compound	case	method	net spin moment of the cell [μB]
eitelite Na2MgC2O6	point defect N_O, 1-in-24 replacement	r2SCAN meta-GGA	1